Calculated properties

With DD-PBE0, we obtain for N on O's site in amorphous In-Ga-Zn oxide (In:Ga:Zn = 10:1:1) (at an O site originally bonded to In at 2.07 Å, In at 2.10 Å, In at 2.16 Å, Fermi level at the conduction band minimum, against ½N2 and ½O2) (remark: a learned potential made the glass; not checked against measurements, and a related check on crystals missed; one site in one model) a ΔEf (charge +1) of 5.54 eV and a ΔEf (charge -1) of 4.60 eV.
Calculations on interstitial Si in wurtzite GaN (space group P63mc) (with the pure elements as reservoirs) with r2SCAN with HSE06 band edges (remark: a lower state may be missing; not checked against measurements) yield a formation energy (EF = Eg/2) of 5.48 eV and a preferred defect charge q with the electron chemical potential at mid-gap of 2 e.
Calculations on dissociative electron ionisation of an isolated CF2CFCF2 molecule giving neutral CF2CFCF, F⁺ and 2 outgoing electrons (parent molecule: pentafluoroallyl radical) with CCSD(T)//ωB97X-D3(BJ) (remark: not checked against measurements) yield a thermodynamic threshold (T = 0 K) of 21.60 eV.
With scalar-relativistic ωB97M-V, we obtain for an isolated neutral S–Bi atom pair (lowest state found, E(AB) − E(A) − E(B)) (remark: not checked against measurements; lacks spin-orbit coupling, which matters here) an interatomic potential energy U(r) at r = 1 Å of 164.9 eV, an interatomic potential energy U(r) at r = 1.1 Å of 109.4 eV, an interatomic potential energy U(r) at r = 1.2 Å of 73.24 eV, an interatomic potential energy U(r) at r = 1.3 Å of 48.65 eV, an interatomic potential energy U(r) at r = 1.4 Å of 31.57 eV and an interatomic potential energy U(r) at r = 1.5 Å of 19.66 eV.